With r2SCAN meta-GGA, we obtain for interstitial hydrogen near the interface between nitrided SiO$_{2}$ and 4H-SiC(11$\bar{2}$0) (3.7 Å from interface 1 inside 4H-SiC, 1 C + 1 Si bonds in charge state +1, 3 Si bonds in charge state -1) (remark: one site in one model; the same calculation in HSE06 missed its lab check) an ε(+1/-1) − E$_{VBM}$, 4H-SiC of 1.45 eV.